Computed values

Within CCSD(T)//ωB97X-D3(BJ), the Br⁻ + Cd channel in DEA to gaseous CdBr (remark: not checked against measurements) is found to have a thermochemical threshold energy at 0 K of -1.89 eV. Within transition-state theory on HSE06-D3(BJ)//r2SCAN+rVV10, the reaction aniline → NHPh* + H* (by N-H scission, opening one of the surface's Si-O bonds) on model SiOCH: methylated a-SiO$_{2}$, 2.8 Si-CH$_{3}$ nm⁻², 1.4 OH nm⁻² (1.45 nm² supercell, gas pressure 10 Pa) (remark: r2SCAN+rVV10 missed its lab check on sticking probabilities; one patch of a glass that a learned potential made; the product can fall back, so it assumes a further step that takes 1 s; the slab may have a lower form) is found to have a log10 of the net rate per site in s⁻¹, ignoring competing reactions (150 °C) of -7.1, a log10 of the net rate per site in s⁻¹, ignoring competing reactions (250 °C) of -8.3, a log10 of the net rate per site in s⁻¹, ignoring competing reactions (350 °C) of -9.1 and a log10 of the net rate per site in s⁻¹, ignoring competing reactions (450 °C) of -9.7. SiHCl$_{3}$/anatase-TiO$_{2}$(101), clean surface (non-dissociative adsorption, θ = 0.86 nm⁻²) was studied in RPBE-D3//r2SCAN+rVV10 (remark: not checked against measurements; at best metastable, as a reacted form is lower in r2SCAN+rVV10), where its adsorption energy (negative if bound) equals -0.57 eV. the Σ5(310)[001] STGB in fcc Ir was studied in PBEsol + Landauer transport (remark: the same calculation in r2SCAN missed its lab check), where its specific resistance equals 0.787 fΩ m², its mean electron reflection probability equals 61.8 % and its Landauer conductance per area equals 0.7853 ×10¹⁵ S/m². the gas-phase dissociative electron attachment e⁻ + SbH2(NH2) → SbH(NH2)⁻ + H was studied in ωB97M-V//ωB97X-D3(BJ) (remark: not checked against measurements), where its thermochemical threshold energy at 0 K equals 1.64 eV. the gas-phase dissociative ionization e⁻ + AlH2(iBu) → AlH(iBu) + H⁺ + 2 e⁻ was studied in B2GP-PLYP-D3(BJ)//ωB97X-D3(BJ) (remark: not checked against measurements), where its thermochemical threshold energy at 0 K equals 17.08 eV. Within r2SCAN+rVV10, HfCl4 adsorbed on a full inhibitor layer of acetic acid (bound by AcOH + OH* → C2H3O2* + H2O; 5.6 per nm²), less one molecule per cell, on Cu$_{2}$O(100) with bridging OH at an areal density of 5.6/nm², standing in for copper's native oxide (simulation cell cross-section 1.43 nm²) is found to have a shortest distance from the molecule's Cl to the surface's Cu of 2.24 Å, a shortest distance from the molecule's Hf to an inhibitor's O of 2.17 Å, a shortest distance from the molecule's Hf to the surface's O of 2.08 Å, a height of the precursor's Hf above the undisturbed layer's top heavy atom of -0.4 Å and a net Bader charge of the adsorbed molecule of -0.05 e. Within PBEsol on HSE06 geometries, the B$_{\mathrm{Si}}$ defect in 4H-silicon carbide (4H polytype, charge 0, spin 1/2, on the hexagonal site of Si, about Cs symmetry, nucleus: C with 1 B at 1.65 Å and 3 Si at 1.91 to 1.92 Å, 3.12 Å from the atom with the most spin, mean of 2 alike) is found to have an isotropic ¹³C hyperfine coupling a of 5.49 MHz, an axial ¹³C hyperfine coupling b (A∥ = a + 2b) of 4.57 MHz and a net spin on the atom (in its Voronoi cell) of 0.041 electrons.